DFT results

compound, system, method, remark, result
clean Si(100)-p(2×2) with buckled dimers, "Cl atom (in Cl2Nb; bonded to Nb; one of 2 alike) of reacted NbCl5 (split into Cl2Nb (on Si) and 3 × Cl (on Si)), surface coverage 0.85 nm⁻²", r2SCAN ΔSCF on r2SCAN+rVV10 geometries, not checked against measurements; other products may be lower, "initial-state part of the Cl 2p3/2 shift (relative to Cl bonded to Nb in gaseous NbCl5, the mean over its unlike such atoms) -0.12 eV"
bare RuAl(110), "Cl atom (bonded to Mo) of intact adsorbed MoCl5, coverage 1.00 per nm²", r2SCAN ΔSCF on r2SCAN+rVV10 geometries, "not checked against measurements; at best metastable, as a reacted form is lower", "initial-state term of ΔE_B(Cl 2p3/2) relative to Cl attached to H in HCl gas, after adding the work function Φ of the adsorbate-free surface -1.66 eV"
bare Cu(111) surface, "Cl atom (in ClIn; bonded to In) of reacted InCl3 (split into ClIn (on Cu) and 2 × Cl (on Cu)), surface coverage 1.14 nm⁻²", r2SCAN ΔSCF on r2SCAN+rVV10 geometries, not checked against measurements; other products may be lower, "initial-state term of ΔE_B(Cl 2p3/2) relative to Cl attached to In in InCl3 gas, after adding the work function Φ of the adsorbate-free surface -0.78 eV"
"Mo(110)-(2×1)-O (θ = 1/2, 3-fold hollow sites)", "Cl atom (bonded to Ta; Cl-Ta 2.30 Å) of intact adsorbed TaCl5, surface coverage 0.89 nm⁻²", r2SCAN ΔSCF on r2SCAN+rVV10 geometries, "not checked against measurements; at best metastable, as a reacted form is lower", "initial-state part of the Cl 2p3/2 shift (relative to Cl bonded to Ta in gaseous TaCl5, 2.27 Å from its heavy neighbour, after adding the adsorbate-free surface's work function) -0.35 eV"